Computed values

RPBE//r²SCAN+rVV10 gives the etch step (*O)3Si(NH2) + HF(g) + H2O(g) → (*O)2SiF(NH2) + *OH + H2O(g) (HF breaking the Si-O back bond, with H2O as the proton's relay) on α-cristobalite SiO2(101) with 4.9 single silanols per nm² (1.63 nm² cell) (remark: not checked against measurements; a better way to the gas may need less) a desorption energy of the gaseous product of 0.23 eV.
rev-vdW-DF2//r²SCAN+rVV10 gives the reaction PH3(g) + Cl* → PH2* + HCl(g) (exchange with a surface group; the two bonds swap partners) at a surface Si atom that is rebonded to a step on Cl-covered Si(001)-2×1 with rebonded SB steps (4.73 nm² cell) (remark: not checked against measurements; includes a rearrangement after desorption) a desorption energy of the gaseous product of -0.11 eV.
r²SCAN+rVV10 gives the reaction SnH2* → Sn* + H2(g) (elimination from an adsorbed fragment; the group's H leaves with one of its own H atoms) bridging neighbouring atoms of two dimers in one row (Ge and Ge) on otherwise clean Si(001)-(2×1) with all first-layer atoms being Ge (in-plane supercell area 2.36 nm²) (remark: not checked against measurements; the surface rearranged as it relaxed) a desorption energy of the gaseous product of 0.08 eV.
rev-vdW-DF2//r²SCAN+rVV10 gives the etch step *OH + *OH → *O + H2O(g) (H2O forming from OH and a neighbouring OH; once the site has reacted with 2 HF) on (110) face of rutile TiO2 without adsorbates (1.15 nm² slab cell) (remark: not checked against measurements; a better way to the gas may need less; sensitive to the slab's thickness) a desorption energy of the gaseous product of 1.45 eV.